Simulation summary

triclinic Cd3HgMgO5 (P1, No. 1) was studied in PBEsol, where its formation enthalpy equals -1.17 eV atom⁻¹. cubic HgLaYZn (F-43m, No. 216) was studied in mBEEF, where its atomic volume equals 26.4 Å³ per atom. Within WC, tetragonal CaSr3Zn2 (P4/mmm, No. 123) is found to have a DOS within ~0.2 eV of E_F of 0.701 states/eV per atom. Within CHGNet 0.3.0 (machine-learned potential), monoclinic Cu4GeHg2S8Si (Pm, No. 6) (+1% [100] uniaxial strain, lateral dimensions fixed) is found to have a min. optical phonon freq. at Γ (imag. as negative) of 22.25 1/cm.